{"formula": "diamond cubic silicon", "sg": "Fd-3m, No. 227", "case": "substitutional Ge dopant adjacent to the N interstitial, charge 0, Cs symmetry, atom: the defect's N, with 3 Si as neighbours", "xc": "r2SCAN meta-GGA", "remark": "further local modes may be missing", "single-atom (Einstein) wavenumber (stiffest axis, with all other atoms held) [cm-1]": 790, "single-atom (Einstein) wavenumber (middle axis, with all other atoms held) [cm-1]": 681, "single-atom (Einstein) wavenumber (softest axis, with all other atoms held) [cm-1]": 269}
{"formula": "monoclinic HfO2", "sg": "P21/c", "case": "interstitial N, charge +2, C1 symmetry, atom: the defect's N, with 2 O and 4 Hf as neighbours", "xc": "r2SCAN meta-GGA", "single-atom (Einstein) wavenumber (stiffest axis, with all other atoms held) [cm-1]": 902, "single-atom (Einstein) wavenumber (middle axis, with all other atoms held) [cm-1]": 753, "single-atom (Einstein) wavenumber (softest axis, with all other atoms held) [cm-1]": 299}
{"formula": "4H-silicon carbide", "case": "antisite C on the Si sublattice adjacent to S on the C site, 4H polytype, charge 0, Cs symmetry, atom: the defect's C, with 3 C as neighbours", "xc": "HSE06 at r2SCAN's lattice", "single-atom (Einstein) wavenumber (stiffest axis, with all other atoms held) [cm-1]": 764}
{"formula": "beta-silicon nitride", "sg": "P6_3/m, No. 176", "case": "Al on the Si site adjacent to C on the Si site, charge 0, C1 symmetry, atom: the defect's C, with 3 N as neighbours", "xc": "r2SCAN meta-GGA", "single-atom (Einstein) wavenumber (stiffest axis, with all other atoms held) [cm-1]": 1123, "single-atom (Einstein) wavenumber (middle axis, with all other atoms held) [cm-1]": 1041, "single-atom (Einstein) wavenumber (softest axis, with all other atoms held) [cm-1]": 624}
{"formula": "α-quartz SiO2", "sg": "P3221", "case": "P on O's site, charge -1, C1 symmetry, atom: the defect's P, with 2 Si as neighbours", "xc": "r2SCAN meta-GGA", "single-atom (Einstein) wavenumber (stiffest axis, with all other atoms held) [cm-1]": 499, "single-atom (Einstein) wavenumber (middle axis, with all other atoms held) [cm-1]": 404, "single-atom (Einstein) wavenumber (softest axis, with all other atoms held) [cm-1]": 163}